First-principles data

r2SCAN-D4/SMD//B3LYP-D4 with no outer waters run on aqueous complexation reaction [TiO(H2O)5]2+ + C6H6O = [Ti(C6H5O)(OH)(H2O)4]2+ + H2O, ligand, in any protonation state: phenolate (remark: not checked against measurements, and ωB97M-V/SMD's mean absolute error on binding constants is 9.3 log units) finished: log K at 25 °C = 0.0
PBE0-D3(BJ)/SMD//B3LYP-D4 with no outer waters run on the aqueous equilibrium [Hf(OH)4(H2O)2] + C3H7NO3 ⇌ [Hf(C3H6NO3)(OH)3(H2O)] + 2 H2O, ligand, in any protonation state: L-serinate (remark: not checked against measurements, and ωB97M-V/SMD's mean absolute error on binding constants is 9.3 log units) finished: log K at 25 °C = 4.2
r2SCAN-D4/SMD//B3LYP-D4 with 12 explicit outer waters run on complexation of aqueous [TeF3(OH)(H2O)] by HF to form [TeF4(H2O)] with loss of H2O (remark: not checked against measurements, and ωB97M-V/SMD's mean absolute error on binding constants is 2.5 log units) finished: log K at 25 °C = -1.5
ωB97M-V/SMD//B3LYP-D4 with 12 explicit outer waters run on the aqueous equilibrium [Sb(H3SiO4)(OH)2] + H4SiO4 ⇌ [Sb(H3SiO4)2(OH)(H2O)], ligand, in any protonation state: silicate (remark: not checked against measurements, and ωB97M-V/SMD's mean absolute error on binding constants is 2.5 log units) finished: log K at 25 °C = 1.0, ΔG°_rxn(25 °C) = -5.5 kJ mol⁻¹
ωB97M-V/SMD//B3LYP-D4 with 12 explicit outer waters run on displacement of 2 H2O from [Ti(C5H7O2)(OH)(H2O)3]²⁺(aq) by C5H8O2(aq) to form [Ti(C5H7O2)2(H2O)2]²⁺(aq), ligand, in any protonation state: acetylacetonate (remark: not checked against measurements, and ωB97M-V/SMD's mean absolute error on binding constants is 2.5 log units) finished: log K at 25 °C = -0.6, ΔG°_rxn(25 °C) = 3.2 kJ mol⁻¹
ωB97M-V/SMD//B3LYP-D4 with no outer waters run on the aqueous equilibrium [Ge(OH)5]⁻ + C6H6O3 ⇌ [Ge(C6H5O3)(OH)4]⁻ + H2O, ligand, in any protonation state: maltolate (remark: not checked against measurements, and ωB97M-V/SMD's mean absolute error on binding constants is 9.3 log units) finished: log K at 25 °C = 2.7, ΔG°_rxn(25 °C) = -15.2 kJ mol⁻¹
DLPNO-CCSD(T)/CBS//B3LYP-D4 plus ωB97M-V/SMD solvation with no outer waters run on complexation of aqueous [ReO3(OH)(H2O)] by C6H6O2 to form [ReO3(C6H5O2)(H2O)] with loss of H2O, ligand, in any protonation state: catecholate (remark: not checked against measurements, and ωB97M-V/SMD's mean absolute error on binding constants is 9.3 log units) finished: log K at 25 °C = -1.2
ωB97M-V/SMD//B3LYP-D4 with 12 explicit outer waters run on reaction of aqueous B(C2H3O2)(OH)2 with C2H4O2 to form B(C2H3O2)2(OH)(H2O), ligand, in any protonation state: acetate (remark: not checked against measurements, and ωB97M-V/SMD's mean absolute error on binding constants is 2.5 log units) finished: log K at 25 °C = 0.7, ΔG°_rxn(25 °C) = -3.8 kJ mol⁻¹
ωB97M-V/SMD//B3LYP-D4 with 12 explicit outer waters plus a DLPNO-CCSD(T) correction found without them run on the aqueous equilibrium [ReO3(OH)(H2O)] + C3H4O4 ⇌ [ReO3(C3H3O4)(H2O)2], ligand, in any protonation state: malonate (remark: not checked against measurements, and ωB97M-V/SMD's mean absolute error on binding constants is 2.5 log units; a species may have a lower form) finished: log K at 25 °C = -1.7
r2SCAN-D4/SMD//B3LYP-D4 with no outer waters run on complexation of aqueous [WO2(C2H3O2)(OH)(H2O)2] by C2H4O2 to form [WO2(C2H4O2)2(OH)2] with loss of H2O, ligand, in any protonation state: acetate (remark: not checked against measurements, and ωB97M-V/SMD's mean absolute error on binding constants is 9.3 log units) finished: log K at 25 °C = -1.0
ωB97M-V/SMD//B3LYP-D4 with 12 explicit outer waters run on reaction of [SiO(OH)3]⁻ with C6H6O in water to give [SiO(C6H5O)(OH)2]⁻ and H2O, ligand, in any protonation state: phenolate (remark: not checked against measurements, and ωB97M-V/SMD's mean absolute error on binding constants is 2.5 log units) finished: log K at 25 °C = -1.6, ΔG°_rxn(25 °C) = 9.1 kJ mol⁻¹
ωB97M-V/SMD//B3LYP-D4 with 12 explicit outer waters plus a DLPNO-CCSD(T) correction found without them run on the aqueous equilibrium [WO2(C2O4)(OH)2]²⁻ + C2H2O4 ⇌ [WO2(C2HO4)(C2O4)(OH)]²⁻ + H2O, ligand, in any protonation state: oxalate (remark: not checked against measurements, and ωB97M-V/SMD's mean absolute error on binding constants is 2.5 log units) finished: log K at 25 °C = 1.5